Computed values

tetragonal ZnAuRh in P4/nmm
functional: r²SCAN
remark: the magnetic order is undecided
maximum atomic magnetic moment μ_max: 0.59 Bohr magnetons
μ_0M_s: 0.14 T
magnitude of the spin polarization at the Fermi level: 6 %
FM stabilisation energy against the most favourable competing order: 0.0 meV per magnetic atom

triclinic TcNi4Mg14LiO20 in P-1
functional: r2SCAN+U
maximum atomic magnetic moment μ_max: 1.65 Bohr magnetons
μ_0M_s: 0.03 T
FM stabilisation energy against the most favourable competing order: -90 meV per magnetic atom

orthorhombic MnLi17N6 in Immm
functional: r²SCAN
maximum atomic magnetic moment μ_max: 3.18 Bohr magnetons
μ_0M_s: 0.00 T
FM stabilisation energy against the most favourable competing order: -6 meV per magnetic atom

Mn3TiN4 in I4/mmm
functional: r²SCAN
maximum atomic magnetic moment μ_max: 3.43 Bohr magnetons
μ_0M_s: 0.00 T
magnitude of the spin polarization at the Fermi level: 0.00 %
FM stabilisation energy against the most favourable competing order: -49 meV per magnetic atom

GdCuHg7Zn7Se8S8 in Cm
functional: r2SCANh
maximum atomic magnetic moment μ_max: 6.99 Bohr magnetons
μ_0M_s: 0.10 T

Y2Co2O7 in Fd-3m
functional: r2SCAN+U
maximum atomic magnetic moment μ_max: 1.12 Bohr magnetons
μ_0M_s: 0.00 T
FM stabilisation energy against the most favourable competing order: -13 meV per magnetic atom

hexagonal AlSc9 in P-6m2
functional: r²SCAN
remark: the magnetic order is undecided
maximum atomic magnetic moment μ_max: 0.45 Bohr magnetons
μ_0M_s: 0.29 T
magnitude of the spin polarization at the Fermi level: 9 %
FM stabilisation energy against the most favourable competing order: 0.0 meV per magnetic atom

triclinic TcAg24Sb7O31F in P1
functional: r²SCAN
remark: the magnetic order is undecided
maximum atomic magnetic moment μ_max: 1.58 Bohr magnetons
μ_0M_s: 0.04 T
FM stabilisation energy against the most favourable competing order: 0.0 meV per magnetic atom

monoclinic Pt4Ni5 in C2/m
functional: r²SCAN
remark: the magnetic order is undecided
maximum atomic magnetic moment μ_max: 1.06 Bohr magnetons
μ_0M_s: 0.58 T
magnitude of the spin polarization at the Fermi level: 59 %
FM stabilisation energy against the most favourable competing order: 2.9 meV per magnetic atom

Ba2YRe2Co2Si4 in I-4m2
functional: r²SCAN
maximum atomic magnetic moment μ_max: 0.78 Bohr magnetons
μ_0M_s: 0.00 T
magnitude of the spin polarization at the Fermi level: 0.00 %
FM stabilisation energy against the most favourable competing order: -18.7 meV per magnetic atom

tetragonal Ga2CoFe5 in P4/mmm
functional: r²SCAN
maximum atomic magnetic moment μ_max: 2.70 Bohr magnetons
μ_0M_s: 1.72 T
magnitude of the spin polarization at the Fermi level: 6 %
FM stabilisation energy against the most favourable competing order: 84 meV per magnetic atom

Ca3Cu12PdO16 in Fmm2
functional: HSE06
maximum atomic magnetic moment μ_max: 0.68 Bohr magnetons
μ_0M_s: 0.00 T
FM stabilisation energy against the most favourable competing order: -41 meV per magnetic atom

trigonal TiAgTe2 in P3m1
functional: r²SCAN
remark: the magnetic order is undecided
maximum atomic magnetic moment μ_max: 0.91 Bohr magnetons
μ_0M_s: 0.11 T
FM stabilisation energy against the most favourable competing order: 0.0 meV per magnetic atom

HfNi7 in Fm-3m
functional: r²SCAN
maximum atomic magnetic moment μ_max: 1.03 Bohr magnetons
μ_0M_s: 0.40 T
magnitude of the spin polarization at the Fermi level: 78 %
FM stabilisation energy against the most favourable competing order: 152 meV per magnetic atom

tetragonal Pb2RhRu2Ti4 in I4/mmm
functional: r²SCAN
maximum atomic magnetic moment μ_max: 0.52 Bohr magnetons
μ_0M_s: 0.10 T
magnitude of the spin polarization at the Fermi level: 17 %
FM stabilisation energy against the most favourable competing order: 4.8 meV per magnetic atom

hexagonal W7MnSe16 in P-6m2
functional: r2SCAN+rVV10
remark: the magnetic order is undecided
maximum atomic magnetic moment μ_max: 3.08 Bohr magnetons
μ_0M_s: 0.02 T
magnitude of the spin polarization at the Fermi level: 100 %
FM stabilisation energy against the most favourable competing order: -0.1 meV per magnetic atom

tetragonal Ru5FeMn2 in P4/mmm
functional: r²SCAN
maximum atomic magnetic moment μ_max: 3.39 Bohr magnetons
μ_0M_s: 0.02 T
magnitude of the spin polarization at the Fermi level: 8 %
FM stabilisation energy against the most favourable competing order: -243 meV per magnetic atom

orthorhombic MnNb2Zr3Ge3 in Pmmn
functional: r²SCAN
maximum atomic magnetic moment μ_max: 3.39 Bohr magnetons
μ_0M_s: 0.00 T
magnitude of the spin polarization at the Fermi level: 0.00 %
FM stabilisation energy against the most favourable competing order: -102 meV per magnetic atom

orthorhombic CuLuO3 in Cmcm
functional: r2SCAN+U+rVV10
remark: the magnetic order is undecided
maximum atomic magnetic moment μ_max: 0.37 Bohr magnetons
μ_0M_s: 0.13 T
magnitude of the spin polarization at the Fermi level: 11 %
FM stabilisation energy against the most favourable competing order: -0.2 meV per magnetic atom

orthorhombic Mo2Ti6N9 in Immm
functional: r²SCAN
remark: the magnetic order is undecided
maximum atomic magnetic moment μ_max: 0.35 Bohr magnetons
μ_0M_s: 0.08 T
magnitude of the spin polarization at the Fermi level: 42 %
FM stabilisation energy against the most favourable competing order: 2 meV per magnetic atom

cubic CoFe7 in Im-3m
functional: r²SCAN
maximum atomic magnetic moment μ_max: 2.82 Bohr magnetons
μ_0M_s: 2.55 T
magnitude of the spin polarization at the Fermi level: 64 %
FM stabilisation energy against the most favourable competing order: 174 meV per magnetic atom

monoclinic Co8Ge7B in Pm
functional: r²SCAN
maximum atomic magnetic moment μ_max: 0.93 Bohr magnetons
μ_0M_s: 0.00 T
magnitude of the spin polarization at the Fermi level: 0.00 %
FM stabilisation energy against the most favourable competing order: -13 meV per magnetic atom

Ba2Ca2Cu3O8 in I4/mmm
functional: r²SCAN
maximum atomic magnetic moment μ_max: 0.68 Bohr magnetons
μ_0M_s: 0.00 T
magnitude of the spin polarization at the Fermi level: 0.00 %
FM stabilisation energy against the most favourable competing order: -33 meV per magnetic atom

KPt63 in Fm-3m
functional: r²SCAN
remark: the magnetic order is undecided
maximum atomic magnetic moment μ_max: 0.27 Bohr magnetons
μ_0M_s: 0.18 T
magnitude of the spin polarization at the Fermi level: 16 %
FM stabilisation energy against the most favourable competing order: 1 meV per magnetic atom